Computed values

TaAu [P4/mmm] by r²SCAN => ΔHf -0.04 eV per atom
GaInCuAgSe₄ [I4̄], +1% biaxial strain in the (100) plane by HSE => c-axis length 11.51 Å, D_calc 5.546 g/cm3, average nearest-neighbor distance 2.486 Å, smallest first-neighbour distance of indium 2.613 Å, largest In–ligand distance in the first coordination shell 2.615 Å, perpendicular strain ε⊥ along the (100) normal -1.331 %